DFT results

* S4SnTe [Pmn21], isolated sheet, 4 monolayers: rVV10 calculated lowest direct bandgap 1.050 eV
* Mo3Nb2Ta [Cmmm], (010) surface, film 6.9 angstroms in thickness: PET-OMat-S (machine-learned potential) surface energy γ 2.46 J m⁻²
* Ge4O9Sn [C2], Ge_i^{×} center, 28-site supercell: SCAN+rVV10 calculated largest eigenvalue gap in the neighborhood of the Fermi level 1.436 eV, calculated HOMO-LUMO gap 0.783 eV
* Mg2TaN3, (100) film, about 10 Å thick ({11-20} on the underlying hexagonal axes): HISS calculated lowest direct bandgap 4.582 eV